Calculated properties

hydroxylated α-Al₂O₃ (0001) facet with bridge-bonded OH at a surface concentration of 15.3/nm², surface O atom (bonded to Al, and to Mo of the adsorbate; 0.5 Å above the adsorbate-free surface's top heavy atom) beside the adsorbed product of the step O-MoCl4* + H2O → O-MoCl3(OH)* + HCl (earlier: MoCl5 binds at O-H and loses Cl as HCl), coverage 0.73 per nm²; r²SCAN on r²SCAN+rVV10 geometries (remark: the product may have lower forms); O Bader charge (ground state) -1.03 e; Q_Bader of O (final state, incl. core-hole charge) -0.68 e
interstitial Cl in amorphous In-Ga-Zn oxide (In:Ga:Zn = 1:1:4), charge -1, as a chloride ion, with Cl bonded to Zn at 2.50 Å, Zn at 2.83 Å, In at 2.84 Å; r2SCAN meta-GGA (remark: a learned potential made the glass); largest harmonic vibrational wavenumber with only the defect atoms free to move 213 cm⁻¹; Bader charge on that Cl atom -0.72 e
(2×1)-reconstructed Si(100) surface with each dimer atom capped by a single Cl, etch step (*Si)2(*SiCl)Si• + NF3(g) → (*Si)2(*SiCl)SiF + NF2(g) (the dangling bond taking F from NF3), 1.18 nm² cell; transition-state theory on rev-vdW-DF2//r²SCAN+rVV10 (remark: r2SCAN+rVV10 missed its lab check on barriers; semilocal DFT tends to lower or remove radicals' barriers); log10 of the reaction rate per free site in s⁻¹ from the gas phase at 1 Torr and 25 °C 4.3; log10 of the reaction rate per free site in s⁻¹ from the gas phase at 1 Torr and 250 °C 3.7; log10 of the reaction rate per free site in s⁻¹ from the gas phase at 1 Torr and 600 °C 3.6
quartz (silica) (P3₂21, trigonal), potassium interstitial defect (Kᵢ), net spin 1 μB at charge 0 and 0 μB at charge -1, in a metastable form at charge -1; HISS (remark: one charge is never the lowest (negative U); one vibration describes it poorly; such values missed their lab check); S_HR in charge state 0, from the geometry of charge state -1 100; accepting-mode phonon energy ħΩ for charge state 0, along the 0/-1 configuration coordinate 34 meV; S_HR in charge state -1, from the geometry of charge state 0 40; accepting-mode phonon energy ħΩ for charge state -1, along the 0/-1 configuration coordinate 52 meV; photoluminescence linewidth at 0 K for recombination of a valence-band hole with the defect in charge state -1 0.62 eV